formula; space group; theory; result
orthorhombic URb2F8; Imm2; r2SCAN; "conduction-band density-of-states effective mass 32 m_0; electron effective density of states (Nc) at 300 K 4.6e+21 per cm³; gap to the next-higher conduction band 0.01 eV; m_h* 28 m_0; hole DOS mass m_dh 24 m_0; valence-band effective DOS at 300 K 3e+21 per cm³"
tetragonal SnFe7N2; P4/mmm; r2SCAN; "400–700 nm absorption cross section per volume of a sphere in water in the small-particle limit 14 μm²/μm³; 700–1350 nm absorption cross section per volume of a sphere in water in the small-particle limit 4.4 μm²/μm³"
hexagonal Cu4PtCa; P-6m2; r2SCAN; mean atomic volume 15.4 Å^3/atom
monoclinic AlYBaSe4; P2_1/m; r²SCAN+rVV10; mass density 4.88 g cm⁻³